the gas-phase dissociative electron attachment e⁻ + SiF(OMe)3 → Si(OMe)3⁻ + F
functional: B2GP-PLYP-D3(BJ)//ωB97X-D3(BJ)
remark: not checked against measurements
0 K thermochemical threshold energy: 5.71 eV

amorphous SiO2 capped with amorphous HfO2, Hf atom (bonded to 5 O at 1.96 to 2.31 Å and 1 Hf at 3.63 Å; 2.1 Å from the defect's centre; 0.9 Å into the amorphous HfO2 from the interface) at an O vacancy (charge 0; 2.7 Å into the amorphous HfO2 from the interface) in a stack
functional: DFT-HSE06
remark: one small model of the interface
ground-state IAO charge of Hf: 1.38 e

gaseous Ru(PF3)3, name: tris(trifluorophosphine)ruthenium
functional: ωB97M-V//ωB97X-D3(BJ)
contribution of ruthenium 4d atomic orbitals to the molecular orbital holding the excess electron in the relaxed anion: 48 %
contribution of phosphorus 3p atomic orbitals to the molecular orbital holding the excess electron in the relaxed anion: 20 %
contribution of phosphorus 3s atomic orbitals to the molecular orbital holding the excess electron in the relaxed anion: 15 %
contribution of fluorine 2p atomic orbitals to the molecular orbital holding the excess electron in the relaxed anion: 7 %
proportion of the additional electron's orbital in the relaxed negative ion not described by the free atoms' occupied shells: 8 %
excess-electron orbital RMS radius (optimised anion): 1.8 Å

hydroxylated monoclinic ZrO2(-111) facet bearing 4.5 bridging OH groups per square nanometer, butylphosphonic acid adsorbed, A = 1.33 nm² per cell
functional: rev-vdW-DF2//r²SCAN+rVV10
remark: not checked against measurements; includes a rearrangement of the surface
adsorption energy for molecular (undissociated) adsorption, negative if favorable: -2.23 eV

CH2F2 on α-cristobalite SiO2(101) with 2.4 trimethylsiloxy and 2.4 OH groups per nm², not dissociated, surface concentration 0.61E14 cm-2
functional: r²SCAN+rVV10
remark: one of several forms of this termination
energy cost of deforming the surface to its adsorbed geometry: 0.04 eV
E_def(adsorbate): 0.01 eV
interaction energy between the deformed adsorbate and the deformed surface: -0.51 eV
adsorption energy contribution from nonlocal vdW correlation: -0.21 eV
ΔZPE of adsorption: 0.03 eV
ω_max of the adsorbate (harmonic): 3144 1/cm

amorphous mixed oxide of indium, gallium and zinc in the atomic proportions 1:1:4, O atom (bonded to 3 Zn; 2.20 Å from the defect) at an O vacancy holding two H (charge +2; as one H on metal and a hydroxyl; the missing O was bonded to 4 Zn; nearest metals Zn at 2.0 Å, Zn at 2.3 Å, Zn at 2.3 Å, Zn at 2.3 Å and Zn at 3.5 Å)
functional: DFT-r2SCAN
remark: not checked against measurements; a learned potential made the glass; without the cell's charged background, about 0.2 eV higher per unit of positive charge; with the core hole its sign may differ
initial-state O 1s core-level binding energy shift relative to the O average in the defect-free film: -0.65 eV
initial-state O 1s core-level shift (CLS) from the same atom's binding energy in the pristine structure: -0.18 eV

O adatom on Mo(110) already carrying 10.7 F atoms/nm², in-plane cell area 1.12 nm²
functional: rev-vdW-DF2
remark: the layer has a lower arrangement that the search missed
shortest adsorbate-to-substrate O–Mo bond distance: 2.00 Å

gas-phase dissociative electron attachment e⁻ + MoCl4(NCMe)2 → MoCl3(NCMe)2⁻ (as loosely held pieces) + Cl, NCMe: acetonitrile
functional: B2GP-PLYP-D3(BJ)//ωB97X-D3(BJ)
remark: not checked against measurements
0 K thermochemical threshold energy: 1.34 eV

the fifth transition state in the aqueous cleavage of the Si-N bond of Si(NH2)2F-NHSiH3 (a cluster model of silicon nitride) by water (helped by H3PO4), 3 further explicit waters, etchant at 1 mol/L, associative path; at this point: Si-O breaks
functional: B3LYP-D4/C-PCM
distance between the central Si and the leaving N: 1.748 Å
absolute value of the imaginary frequency: 94 1/cm

a-InGaZnO4, O atom (bonded to 1 In and 2 Ga; 3.19 Å from the defect) at an O vacancy holding one H (charge +1; as H on metal; the missing O was bonded to 3 In and 1 Zn; nearest metals Zn at 1.9 Å, In at 2.0 Å, In at 2.4 Å, In at 2.4 Å and Ga at 3.5 Å)
functional: HSE06 on r²SCAN geometries
remark: such values missed their lab check; a learned potential made the glass
¹⁷O quadrupolar coupling constant C_Q: 5.79 MHz

Cl-capped silicon (100)-(2×1) surface, one Cl on each atom of the dimers, reaction SiH3Me → SiH2Me* + H* (opening one of the surface's Si-Si bonds; SiH3Me = methylsilane), 1.18 nm² surface unit cell, gas-phase pressure of 10 Pa
functional: transition-state theory on HSE06-D3(BJ)//r²SCAN+rVV10
remark: r2SCAN+rVV10 missed its lab check on sticking probabilities; a higher saddle may lie on the way; the product can fall back, so it assumes a further step that takes 1 s; with estimated vibrations
log10 of the net rate per site in s⁻¹ at 150 °C, for this reaction in the absence of competing ones: -22.3
log10 of the net rate per site in s⁻¹ at 250 °C, for this reaction in the absence of competing ones: -19.4
log10 of the net rate per site in s⁻¹ at 350 °C, for this reaction in the absence of competing ones: -18.3
log10 of the net rate per site in s⁻¹ at 450 °C, for this reaction in the absence of competing ones: -17.5

the intermediate in the aqueous cleavage of the Si-H bond of Si(OH)3-H by HF2⁻, 3 further explicit waters, etchant at 1 mol/L, associative path; at this point: adduct
functional: B3LYP-D4/C-PCM
distance between the central Si and the leaving H: 1.482 Å
new Si–F bond length: 1.761 Å
angle of the new bond relative to the bond to the leaving group: 89 °

a free-standing (010) film of 5 cation layers cut from monoclinic (P21/c) HfO2, bare
functional: r²SCAN on r²SCAN+rVV10 geometries
remark: not checked against measurements; it may have no barrier to the lower form; only metastable
surface energy per unit area (mean of both faces): 1.9 J/m^2
energy with respect to the bulk monoclinic (P21/c) phase: 633.2 meV per cation
absolute vacuum-level difference between the two surfaces: 0.08 eV

HfZrO4 in Pc, substitutional Sb on the Hf site (Sb_Hf), defect with net charge +1 in the polar orthorhombic polymorph, (001) planes occupied alternately by hafnium and zirconium
functional: DFT-r2SCAN
average Bader charge of 5 O atoms 2.0 Å from the defect center: -1.30 e
Bader charge on a single O atom at 2.1 Å from the defect centre: -1.33 e
Bader charge on a single O atom at 2.6 Å from the defect centre: -1.30 e
Bader charge on a single O atom at 3.3 Å from the defect centre: -1.32 e
average Bader charge of 2 Zr atoms 3.4 Å from the defect center: 2.67 e
Bader charge on a single Zr atom at 3.5 Å from the defect centre: 2.68 e

aqueous cleavage of the Si-O bond of Si(CH3)3-OSi(OH)3 (a cluster model of a silylated oxide or low-k film) by F⁻, 3 added explicit waters, c(etchant) = 1 mol/L, along the associative path
functional: ωB97M-V/SMD//B3LYP-D4
remark: this method missed its lab check
Gibbs free energy of activation ΔG‡ at 25 °C for the greatest climb from the reactants or any previously reached minimum: 87.5 kJ mol⁻¹
log10 of the per-bond transition state theory rate in s⁻¹ at 25 °C in 1 M etchant: -2.5
log10 of the dilute-limit bimolecular TST rate constant per bond in M⁻¹ s⁻¹ at 25 °C: -2.5

amorphous In-Ga oxide (In:Ga = 1:5), Ga atom (neighbours O at 1.88, 1.89, 1.97 and 2.02 Å; H at 1.68 Å; nearest metal Ga at 2.96 Å; 1.68 Å from the defect) at an O vacancy holding two H (charge +1; as two H on metals; the missing O was bonded to 1 In and 3 Ga; nearest metals Ga at 2.1 Å, Ga at 2.3 Å, In at 2.3 Å, Ga at 2.9 Å and In at 3.6 Å)
functional: DFT-r2SCAN
remark: a learned potential made the glass; the structure isn't a minimum in HSE06; this form is never the stable one in HSE06
s contribution to the local spin moment in the PAW sphere: 0.001 electrons
p-orbital spin population in the atom's PAW sphere: 0.002 electrons
on-site d spin population (PAW sphere): 0.000 electrons

gaseous SOF⁺, singlet, cation of: fluorooxosulfur
functional: ωB97X-D3(BJ)
R_S–O: 1.393 Å
R_S–F: 1.509 Å
fluorine–sulfur–oxygen angle: 112 °

an adlayer of atomic C on Ni/Si-terminated NiSi(111), 1.16 nm² cell
functional: optB88-vdW//rev-vdW-DF2
remark: not checked against measurements; lies above a mixture of thinner and denser layers in rev-vdW-DF2
average formation energy per adsorbed species at 3.5 per square nanometre, relative to CH4 and H2 in the gas phase: 2.02 eV

gas-phase reaction TiCpCl3 → TiCpCl2 + Cl
functional: r²SCAN-D4//PBE0-D3(BJ)
BDE at 298 K: 375.9 kJ mol⁻¹

formation of neutral [Mn(OH)2(H2O)4] and H⁺ from the [Mn(OH)(H2O)5]⁺ cation in water
functional: ωB97M-V/SMD//B3LYP-D4 with 12 explicit outer waters
remark: this method missed its lab check; the method's mean absolute error on like measurements is 1.6 log units
ionisation constant pKa at 25 °C: 11.2
standard Gibbs free energy change for the reaction at 25 °C: 64.0 kJ mol⁻¹

ZrCl2(NH2)⁻(g) → ZrCl(NH2)⁻(g) + Cl(g)
functional: ωB97M-V//ωB97X-D3(BJ)
remark: not checked against measurements
reaction energy for dissociation at 0 K: 5.35 eV

O-site vacancy in 1:2 In:Ga amorphous oxide (cation atomic ratio), 180-atom supercell, sample 2, E_F at the CBM, referenced to ½O2
functional: DFT-HSE06
remark: a learned potential made the glass; not checked against measurements; corrected for the glass's own relaxation
E_f + E_m (lowest formation energy, long-range migration barrier), q = +2: 4.11 eV

gas-phase dissociative electron attachment e⁻ + InMe2(SiH3) → InMe(SiH3) + CH3⁻
functional: CCSD(T)//ωB97X-D3(BJ)
remark: not checked against measurements
0 K thermochemical threshold energy: 2.62 eV

gaseous TiF, name: titanium monofluoride
functional: ωB97M-V//ωB97X-D3(BJ)
lowest-energy spin multiplicity: 4

amorphous In-Ga-Zn oxide (In:Ga:Zn = 2:1:2), In atom (bonded to 5 O; 3.25 Å from the defect) at interstitial H (charge -1; as a hydroxyl; nearest metals Zn at 2.3 Å, Zn at 2.4 Å, In at 2.5 Å, In at 2.7 Å and In at 3.3 Å)
functional: DFT-r2SCAN
remark: such values missed their lab check, which had only other elements; a learned potential made the glass; metals trap two of the electrons, and in HSE06 such forms are almost never as stable as charge +1; includes a lasting rearrangement of the glass
¹¹⁵In nuclear quadrupole coupling constant (C_Q): -180 MHz
asymmetry η_Q of the quadrupole coupling tensor: 0.81

Si2H6 adsorbed on the CH3CH(CH3)O-precovered, Si-terminated C54-TiSi2(111) surface (4.4 CH3CH(CH3)O/nm²), in-plane cell area 1.36 nm²
functional: r²SCAN+rVV10//rev-vdW-DF2
remark: the search may have missed a lower arrangement of the layer; a rough estimate, and no saddle
energy required to push the molecule through the adsorbed layer, relative to the gas: 0.19 eV

Si(NH2)2F-NHSiH3 + N(CH3)4⁺/OH⁻ reaction in water (Si–N cleavage, silicon nitride cluster model), 3 additional explicit water molecules, 1 M preassociated etchant, associative pathway
functional: r²SCAN-D4/SMD//B3LYP-D4
remark: this method missed its lab check; the change with temperature is unreliable; probably overstates the barrier, as another protonated group would leave first; ωB97M-V's Si-N barriers are far below those from measured etch rates
decadic logarithm of the Eyring–Polanyi rate per bond in s⁻¹ at 80 °C with the pre-formed etchant complex at 1 mol dm⁻³: 5.1

decomposition of adsorbed CHCHCHCCH to adsorbed CHCHCHC and adsorbed CH on Co/Si-terminated CoSi(100)
functional: RPBE//rev-vdW-DF2
remark: not checked against measurements
reaction energy for separately adsorbed reactants and products: -0.05 eV

gaseous SiH2(NHMe2), name: (dimethylamine)dihydridosilicon
functional: PBE0-D3(BJ)//ωB97X-D3(BJ)
remark: not checked against measurements; the ion is at best metastable; a dipole-bound anion wouldn't show in this basis
AEA to a weakly bound anionic complex of fragments: 0.09 eV

Hf0.75Zr0.25O2:La (Pca2₁, 6.25% cation-site substitution, 1.56% of O sites vacant for charge balance), zero stress, one Hf23Zr7La2O63 special quasirandom structure (SQS)
functional: DFT (LDA)
remark: not checked against measurements
calculated electronic band gap (counting any defect levels): 3.5 eV

free-standing wz-AlN(10-10) (bulk space group P6_3mc, thickness of 6 cation layers), both in-plane lattice parameters strained by -2%, bare faces
functional: HSE06 on r²SCAN+rVV10 geometries
remark: not checked against measurements
surface energy per unit area (mean of both faces, relative to the equally strained crystal): 2.5 J/m^2
energy relative to the bulk wurtzite (P63mc) phase without strain: 413.9 meV per cation
energy of the equally strained crystal that it was cut from relative to the bulk wurtzite (P63mc) phase without strain: 23.4 meV per cation
absolute vacuum-level difference between the two surfaces: 0.00 eV

O2 on unpassivated RuO2(110), not dissociated, surface concentration 0.85E14 cm-2
functional: vdW-DF2
remark: the same calculation in r2SCAN+rVV10 missed its lab check
binding energy to the surface (negative if bound): -1.09 eV